crystal & symmetry & system & method & result \\
\hline
RuTeSe & Pmn21 & - & DFT (r2SCAN) & effective mass of electrons 0.77 mₑ \\
InGa$_{2}$Al$_{2}$N$_{5}$ & #44 & - & SG4 & effective mass of electrons 0.20 mₑ \\
LaCr$_{2}$Si$_{2}$C & #123 & -1% [001] uniaxial strain & DFT (PBEsol) & electronic DOS in a window of about ±0.2 eV centered on the Fermi energy 0.693 states/eV per atom; strain energy 1.188 meV atom⁻¹; uniaxial stress (tension positive) -2.761 GPa \\
Y4ZnSi3 & P4/mmm & - & HISS & electronic DOS in a window of about ±0.2 eV centered on the Fermi energy 0.583 states/eV per atom \\